Computed values

Compound & Space group & System & Method & Remark & Result \\
\hline
LaNi$_6$Cu$_6$ & C2/m, monoclinic & gold atom occupying a nickel lattice site (12-fold site), substituted fraction x = 1/12 & HSE06 & - & density of states within about 0.4 eV of the Fermi level 0.395 states/eV per atom \\
Ta4FeCu & P4/mcc & Al substituting for Fe, 1 in 4 & r2SCAN & - & density of states within about 0.4 eV of the Fermi level 0.934 states/eV per atom \\
Au$_2$PdSn & I$\bar{4}$m2, tetragonal & silver atom occupying a palladium lattice site, substituted fraction x = 1/8 & r2SCAN+SOC & doubtful & density of states within about 0.4 eV of the Fermi level 0.420 states/eV per atom \\
Ba2Zn6Sn3 & P31m & - & optB88-vdW & - & density of states within about 0.4 eV of the Fermi level 0.269 states/eV per atom \\
Zr$_6$AlCrO$_2$ & Amm2, orthorhombic & - & r2SCAN & - & density of states within about 0.4 eV of the Fermi level 0.685 states/eV per atom; shear modulus (Hill average) 86.30 GPa; Young's modulus (Hill average) 216.3 GPa; energy of mixing from Zr3AlO and Zr3CrO in the Cmcm structure 7.463 meV/atom; Poisson's ratio (Hill average) 0.253; longitudinal speed of sound in a polycrystal 6.350 km/s \\
BaPdSn & P2$_1$3, cubic & neutral missing palladium atom, supercell size: 24 atoms & HSE06 & - & density of states within about 0.4 eV of the Fermi level 0.334 states/eV per atom \\
Ir7Cu & Fm-3m & Au substituting for Cu, 1 in 4 & TM & - & density of states within about 0.4 eV of the Fermi level 1.194 states/eV per atom \\
In$_7$N$_6$As & P1, triclinic & neutral missing nitrogen atom (site 3 of 6), supercell size: 28 atoms & PBEsol & - & density of states within about 0.4 eV of the Fermi level 0.146 states/eV per atom \\
TiTaNbRu$_3$ & P4mm, tetragonal & manganese atom occupying a tantalum lattice site, substituted fraction x = 1/4 & r2SCAN & - & density of states within about 0.4 eV of the Fermi level 0.644 states/eV per atom; spin polarisation near the Fermi level 10.07 %; net spin moment of the cell 5.697 μB; largest spin moment on one atom 4.067 μB \\
WMo$_2$VSe$_8$ & Pmm2, orthorhombic & - & LDA & - & density of states within about 0.4 eV of the Fermi level 0.362 states/eV per atom \\
Ru$_4$IrCo$_5$ & P3m1, trigonal & copper atom occupying a cobalt lattice site (site 1 of 5), 20% Cu doping & r2SCAN & - & density of states within about 0.4 eV of the Fermi level 0.851 states/eV per atom; spin polarisation near the Fermi level -29.42 %; net spin moment of the cell 7.124 μB; largest spin moment on one atom 1.902 μB \\
MnCo$_2$Al$_3$ & P4/mmm, tetragonal & - & LDA & - & density of states within about 0.4 eV of the Fermi level 0.576 states/eV per atom; spin polarisation near the Fermi level -25.83 %; largest spin moment on one atom 1.807 μB \\
Ca$_3$Cu$_2$Ga$_9$ & C2/m, monoclinic & neutral missing gallium atom (6-fold site), supercell size: 28 atoms & SOGGA & - & density of states within about 0.4 eV of the Fermi level 0.309 states/eV per atom \\
Hf$_2$PdAl$_3$ & P6$_3$/mmc, hexagonal & silicon atom occupying an aluminum lattice site, substituted fraction x = 1/18 & PBEsol & - & density of states within about 0.4 eV of the Fermi level 0.771 states/eV per atom \\
HfCuGaAl & Pmmm, orthorhombic & - & HSE06 & - & density of states within about 0.4 eV of the Fermi level 0.262 states/eV per atom \\
TaNbIn & I4mm, tetragonal & tin atom occupying an indium lattice site, substituted fraction x = 1/9 & mBEEF & - & density of states within about 0.4 eV of the Fermi level 0.729 states/eV per atom \\
Mg8Ag2In & Imm2 & Sn substituting for In, 1 in 4 & PBEsol & - & density of states within about 0.4 eV of the Fermi level 0.334 states/eV per atom \\
Mg$_2$Ag$_3$In & Cmmm, orthorhombic & - & HSE06 & - & density of states within about 0.4 eV of the Fermi level 0.190 states/eV per atom \\
SrRhCoSi$_2$ & I$\bar{4}$m2, tetragonal & neutral rhodium on the cobalt site, supercell size: 25 atoms & AM05 & - & density of states within about 0.4 eV of the Fermi level 0.441 states/eV per atom \\
Mg2Ni10As3P & C2 & - & HSE06 & - & density of states within about 0.4 eV of the Fermi level 0.384 states/eV per atom; energy of mixing from MgNi5P2 and MgNi5As2 in the Immm structure 2.598 meV/atom \\
Y$_6$C$_3$Se$_2$ & C2/m, monoclinic & - & LDA & - & density of states within about 0.4 eV of the Fermi level 0.403 states/eV per atom \\
Ca2PtZn3Ga4 & P-4m2 & - & r2SCAN+SOC & doubtful & density of states within about 0.4 eV of the Fermi level 0.365 states/eV per atom \\
Co$_6$Pd$_2$Ni & C2/m, monoclinic & - & r2SCAN & - & density of states within about 0.4 eV of the Fermi level 0.839 states/eV per atom; spin polarisation near the Fermi level -71.65 %; largest spin moment on one atom 1.959 μB \\
SrHfZr$_2$N$_4$ & R3m, rhombohedral & - & r2SCAN & - & density of states within about 0.4 eV of the Fermi level 0.231 states/eV per atom \\
ScNbGe & I4/mmm, tetragonal & - & HSE06 & - & density of states within about 0.4 eV of the Fermi level 0.679 states/eV per atom \\
Ti$_5$RhSb$_2$ & I4/mcm, tetragonal & - & r2SCAN+SOC & - & density of states within about 0.4 eV of the Fermi level 1.146 states/eV per atom \\
Ir$_4$AgCu & Amm2, orthorhombic & - & HSE06 & - & density of states within about 0.4 eV of the Fermi level 0.732 states/eV per atom \\
Sr$_4$Pd$_4$Au$_4$As$_4$BiSb$_3$ & I4mm, tetragonal & - & r2SCAN+SOC & - & density of states within about 0.4 eV of the Fermi level 0.400 states/eV per atom \\
Ti$_{13}$Si$_3$ & Pmm2, orthorhombic & neutral missing titanium atom (site 7 of 9), supercell size: 32 atoms & r2SCAN & - & density of states within about 0.4 eV of the Fermi level 1.030 states/eV per atom \\
La2Au4InGa3 & P-4m2 & neutral Au vacancy (site 3 of 3), 30-atom cell & mBEEF & - & density of states within about 0.4 eV of the Fermi level 0.532 states/eV per atom \\
Y3PdAg2 & P-3m1 & Li substituting for Pd, 1 in 6 & HSE06 & - & density of states within about 0.4 eV of the Fermi level 0.567 states/eV per atom \\
LaY$_3$Ru$_4$Pb$_4$Si$_4$ & Cm, monoclinic & - & r2SCAN & - & density of states within about 0.4 eV of the Fermi level 0.377 states/eV per atom; energy of mixing from LaRuPbSi and YRuPbSi in the P21/m structure 6.629 meV/atom \\